DFT results

We ran r2SCAN+rVV10 on an individual tantalum atom on otherwise adsorbate-free germanium (100) with rows of buckled dimers forming a p(2×2) structure (remark: may depend on the cell and k-mesh) and found that its shortest interatomic distance to Ge at the top of the lowest hopping barrier is 2.46 Å, its height above the topmost atom of the clean surface at the saddle point of the lowest-barrier hop is 0.83 Å, its Bader charge at the saddle point for the most favorable hop is 0.79 e and its abs(μ_spin) on the adatom (Hirshfeld, easiest-hop saddle) is 1.92 μB.